compound, symmetry, case, method, result
ordered In0.5Ga0.5AlO3, "R-3, rhombohedral", uniaxial [0001] strain of -0.5%, r²SCAN, E_strained − E_unstrained 0.225 meV atom⁻¹; uniaxial stress σ (positive in tension) -1.380 GPa
CsLiMgO2, "C2/m, monoclinic", -, HISS, softest optical mode frequency at q = 0 (negative if unstable) 36.77 cm⁻¹